Calculated properties

With PBEsol+D3(BJ), we obtain for C2H4N2O2 (P21/c) (under 3 GPa) a theoretical band gap E_g of 3.42 eV.

Calculations on CSe2 (carbon diselenide) (Pa-3) with HSEsol yield a theoretical band gap E_g of 3.12 eV.